pristine W(110), dimethylbis(methylcyclopentadienyl)hafnium adsorbed on a full inhibitor layer of acetylacetone (enol) (bound by Hacac → C5H7O2* + ½ H2; 2.7 per nm²), less one molecule per cell,, 1.48 nm² cell; r2SCAN+rVV10; shortest distance from the molecule's C to the surface's W 2.26 Å; height of the precursor's Hf above the undisturbed layer's top heavy atom 1.1 Å; net Bader charge of the adsorbed molecule -1.06 e